{"formula": "LaBiO3", "sg": "No. 62", "xc": "r2SCAN", "cell volume per atom [A^3/atom]": 17}